Simulation summary

La3Pd4Ge4 (Immm, no. 71), (114) face, top layer Ge, then Ge and LaPd by DFT (r2SCAN) -> specific surface energy 1.01 J/m²
BaRhIn2 (Cmcm), (001) surface, ending in In over BaRh by DFT (r2SCAN) -> specific surface energy 0.86 J/m²